Simulation summary

Task: estimate the PBEsol result for a (100) slab of UOS in P4/nmm, no. 129 (film 5.6 angstroms in thickness).
Answer: surface formation energy 1.13 J m⁻²

Task: estimate the MEAM (force field) result for a (100) slab of TiNi3Al4 in I4/mmm, no. 139 (film 5.8 angstroms in thickness).
Answer: surface formation energy 1.54 J m⁻²